Calculated properties

Formula & System & Functional & Remark & Result \\
\hline
bare (110)-oriented tantalum surface & B atom (in BH2; bonded to 2 H, and to 4 Ta of the surface) of the adsorbed product of the step BH3 → BH2* + H*, coverage 0.81 × 10¹⁴ cm⁻² & r2SCAN on r2SCAN+rVV10 geometries & the product may have lower forms & net Bader charge of the boron atom in the ground state 0.14 e; q$_{Bader}$(B) with the core hole (hole charge included) -1.04 e; Bader electrons gained by the adsorbate upon core-hole creation (overestimates the charge transfer) 0.98 \\
bare Ge(100), with buckled dimers (p(2×2)) & B atom (bonded to 3 Cl, and to Ge of the surface) of intact adsorbed BCl3, coverage 0.78 per nm² & r2SCAN on r2SCAN+rVV10 geometries & partly dissociated, with a bond stretched by over 18%; at best metastable, as a reacted form is lower & net Bader charge of the boron atom in the ground state 1.40 e \\